DFT results

[r²SCAN+rVV10] Gd2IrTe [P21/m]: theoretical density = 10.02 g/cc, cohesion energy = 5.82 eV/atom, Fermi-level density of states = 0.435 per eV per atom
[r2SCAN] Zn5Ga16Sn3Sb24 [P2, #3], (10-1)-oriented surface: γ_surf = 0.64 J/m²
[r2SCAN] Fe3As2 [C2/m, #12]: theoretical density = 7.65 g/cc, cohesion energy = 3.97 eV/atom, Fermi-level density of states = 0.442 per eV per atom
[r2SCAN] Ti13Mo4Pt15N6 [Pm-3m, #221]: net spin moment = 0.00 μB per atom
[r2SCAN] NiIn6Hf(BO3)8 [R-3, #148] (remark: the magnetic order is undecided): largest site-resolved magnetic moment = 1.71 μ_B, μ_0M = 0.06 T, magnetic energy difference ΔE = E_other − E_FM (lowest-energy other order) = 0.0 meV per magnetic atom
[r2SCAN] CaLu2O4 [Fd-3m, #227]: G = 52 GPa, elastic modulus = 137 GPa
[r2SCAN] Zr2O [P-3m1, #164], (01-11)-oriented surface: γ_surf = 1.61 J/m²
[r2SCAN] CuTi3N2 [P63/mmc, #194]: ΔH_f = -1.31 eV/atom
[r²SCAN+rVV10] HfTe [I41md]: G = 58 GPa, elastic modulus = 149 GPa
[G0W0 with spin-orbit coupling] PbHgS2 [R-3m, #166]: calculated E_gap = 0.63 eV
[r²SCAN+rVV10] K2CaSi4O10 [P-1, #2]: bulk modulus = 42 GPa
[HSE06] Lu4C3 [I-43d]: calculated smallest direct gap = 1.15 eV, calculated energy gap including spin-orbit interaction = 1.12 eV